Calculated properties

compound	symmetry	case	method	remark	result
C6H14Fe2N4O4S2	P-1	-	r²SCAN+D3(BJ)	-	formation energy per atom -0.24 eV per atom
Ga5N2P2As	Imm2	uniaxially strained by -2% along [010]	DFT-PBEsol	doubtful: the gap is so narrow that the bands may be inverted	hole conductivity effective mass (directional harmonic mean) 0.121 m₀
Cu2MgSiTe3S	Pc	-	MACE-MPA-0 (machine-learned potential)	-	formation energy per atom -0.38 eV per atom
AlZnY	P6_3/mmc	(0001) biaxial strain, ε = -1.2%	SG4	-	calculated band gap 0.00 eV
AlRuHf4C2	P-6m2	-	DFT-r2SCAN	-	formation energy per atom -0.74 eV per atom
Al3InBSb5	R3m	-	DFT-PBEsol	-	formation energy per atom 0.13 eV per atom
Ni2Rh4Ti2B	I4/mmm	-	MACE-MPA-0 (machine-learned potential)	-	C44 76.84 GPa; Poisson's ratio (Voigt–Reuss–Hill average) 0.326; longitudinal sound speed in the polycrystalline material 6.226 km/s; speed of sound (shear waves, polycrystal) 3.166 km/s; Debye temperature from elastic constants 449.5 K
KGaBiH	P3m1	-	DFT-PBEsol	-	softest optical mode frequency at q = 0 (negative if unstable) 91.20 cm^-1